According to hybrid DFT (HSE06), triclinic Al2 Ca1 In2 Se3 Sr1 Te5 in P1, triclinic has a formation energy referenced to the P422 phases of SrCaIn₂Al₂Te₈ and SrCaIn₂Al₂Se₈ of 16.20 meV atom⁻¹.